MgPb2S3 (Immm) | TASK | electron band mass 0.30 m0
FrCdCl3 (P63/mmc) | hybrid DFT (HSE06) | electron band mass 0.38 m0
W2IrNi (Pmm2), +3% uniaxial strain along [100] | DFT-PBEsol | min. optical phonon freq. at Γ (imag. as negative) 94.66 cm⁻¹
CaTiNiAs2 (I-4m2) | hybrid DFT (HSE06) (remark: doubtful) | calculated min. direct gap 0.637 eV